Computed values

According to HSE06, monoclinic AlInCu2O4 (P2/m) (at 4.5 GPa) has a calculated min. direct gap of 2.790 eV.
At the M11-L level, orthorhombic ZnAg2Pt6 (Fmmm) (+3.6% biaxial strain in the (001) plane) shows a density of states N(E) averaged over approximately EF ± 0.2 eV of 0.511 states/eV per atom.
At the HSE06 level, orthorhombic Co2Ir2Mo3Ta (Fmm2) shows an enthalpy of formation of -0.02 eV/atom.
At the GGA-PBEsol level, orthorhombic VNb3 (Cmcm) shows a density of states N(E) averaged over approximately EF ± 0.2 eV of 1.479 states/eV per atom.
According to AM05, tetragonal Au2Ti (I4/mmm) (+1.5% biaxial strain in the (110) plane) has a mean Fermi speed of 1.918 10⁵ m/s.
At the PBEsol+DMFT level, triclinic CrCa2N3 (P-1) shows a calculated band gap Eg of 0.69 eV.
At the TPSS level, hexagonal Al3PdCo2Zr3 (P-62m) shows a density of states N(E) averaged over approximately EF ± 0.2 eV of 0.553 states/eV per atom.
According to rMS-RPBEl, hexagonal BiAgCa (P6_3/mmc) has a volume of 28.1 Å³/atom.